- the reaction CHOH* → HCO* + H* on Hf/N-terminated HfN(100): rev-vdW-DF2 (remark: not checked against measurements) reaction energy at infinite separation of the adsorbed species -1.34 eV
- the reaction H2O* → OH* + H* on Ru(0001) precovered with 1.3 dmpd per nm², 1.59 nm² cell, dmpd: 2,4-dimethylpentadienyl: r2SCAN+rVV10//rev-vdW-DF2 (remark: not checked against measurements) reaction energy at infinite separation of the adsorbed species -0.49 eV
- Pt(CH₂CHCH)(a) → Pt(a) + CH₂CHCH(a) on the (111) face of platinum: r2SCAN+rVV10//rev-vdW-DF2 (remark: this method puts whole depositions too far uphill) reaction energy at infinite separation of the adsorbed species 0.20 eV
- conversion of the ring species cyclo[C(CHCHO)CHCHCHCH]* to cyclo[C(CHCO)CHCHCHCH]* with release of H* onto Rh(100): RPBE//rev-vdW-DF2 (remark: not checked against measurements) reaction energy at infinite separation of the adsorbed species 0.08 eV
- elementary step OCHCC(O)O* + * → CC(O)O* + HCO* on Ir(100): optB88-vdW//rev-vdW-DF2 (remark: not checked against measurements) reaction energy at infinite separation of the adsorbed species 0.24 eV
- Al–F bond cleavage in Al(CH₃CH(CH₂)CH₃)F* to give Al(CH₃CH(CH₂)CH₃)* and F* on Al-terminated Ni₂Al₃(101̄1): r2SCAN+rVV10//rev-vdW-DF2 (remark: this method puts whole depositions too far uphill) reaction energy at infinite separation of the adsorbed species -0.28 eV
- reaction AlH(N(CH3)2)2* → AlH(N(CH3)2)* + N(CH3)2* on Al-terminated D023-ZrAl3(110): rev-vdW-DF2 (remark: this method puts whole depositions too far uphill) reaction energy at infinite separation of the adsorbed species -0.09 eV
- ring ligand detachment from adsorbed Ru(cyclo[C(CH₂CH₂)CHCHCHCH]) to form Ru* and cyclo[C(CH₂CH₂)CHCHCHCH]* on the mixed Al–Ru termination of RuAl(110): rev-vdW-DF2 (remark: this method puts whole depositions too far uphill) reaction energy at infinite separation of the adsorbed species 0.65 eV
- reaction Al(N(CH3)2)(iPr-amd)* → Al(N(CH3)2)* + iPr-amd* on Al/Cu-terminated η2-CuAl(001) (axes b < c < a), iPr-amd: N,N'-diisopropylacetamidinate: RPBE//rev-vdW-DF2 (remark: this method puts whole depositions too far uphill) reaction energy at infinite separation of the adsorbed species 0.07 eV